Simulation summary

Q: What does harmonic transition-state theory on r2SCAN+rVV10//rev-vdW-DF2 give for the dissociation of SiF3CH3* into SiF2CH3* and F* on Si-terminated hexagonal MoSi2(10-11) (remark: the same calculation in rev-vdW-DF2 missed its lab check on barriers)?
A: The log10(k_f/s⁻¹) at 200 °C is -0.5, the log10(k_f/s⁻¹) at 300 °C is 1.6, the log10(k_f/s⁻¹) at 400 °C is 3.0, the log10(k_rev/s⁻¹) at 300 °C, per site at unit coverages is 2.2 and the reactive sticking coefficient at 300 °C (log10) is -11.2.

Q: What does r2SCAN on HSE06 geometries give for Hf on In's site next to interstitial O in InGaZnO4 (space group P2/m) (Ga and Zn ordered in rows, charge +2, spin 1/2, on the In site with 6 O at a mean 2.19 Å, about Cs symmetry, nucleus: O with 1 O at 1.32 Å and 2 In at 2.26 to 2.27 Å, part of the defect, 1.32 Å from the atom with the most spin) (remark: in a test radical the isotropic part was over 25% off the all-electron value)?
A: The a_iso(¹⁷O) is -50.6 MHz and the uniaxial hyperfine constant b of the oxygen-17 nucleus (A∥ = a + 2b) is -66.8 MHz.

Task: estimate the r2SCAN-D4//ωB97X-D3(BJ) result for the vapor-phase conversion of OsO4 and CO to OsO3 and CO2 via oxygen transfer (remark: the same calculation in ωB97M-V missed its lab check on transition metals' reaction enthalpies).
Answer: enthalpy of reaction at 298 K -82.6 kJ mol⁻¹

Q: What does r²SCAN give for an In atom (bonded to 4 O; to 5 O without the defect; 2.45 Å from the defect) at an O vacancy (charge 0; the missing O was bonded to 2 In and 2 Zn; nearest metals Zn at 2.1 Å, In at 2.3 Å, Zn at 2.3 Å, In at 2.5 Å and Zn at 2.9 Å) in amorphous InGaZnO_x (In/Ga/Zn molar ratio 5/1/6) (remark: such values missed their lab check, which had only other elements; a learned potential made the glass; it may ionize in a larger cell)?
A: The quadrupole coupling constant C_Q of ¹¹⁵In is 367 MHz and the quadrupole asymmetry parameter η is 0.43.